DFT results

Compound  Case  Theory  Remark  Defect transition level (0/-1) above EV of GaN [eV]
H interstitial near the Si3N4/GaN(1-100) interface  5.8 Å into the GaN from interface 2, bonded to 1 Ga + 1 N at charge +1, bonded to 3 Ga at charge -1  TASK  one site in one model; a metastable level in HSE06; the H stays a proton, with its electrons on the stack's own atoms; the same calculation in HSE06 missed its lab check  1.42